Computed values

V2MoO8 (Cmm2), -2.25% uniaxial strain along [010], other dimensions held
functional: optB88-vdW
calculated smallest direct gap: 1.382 eV

Rb2AuH5 (I4mm)
functional: HISS
calculated smallest direct gap: 2.859 eV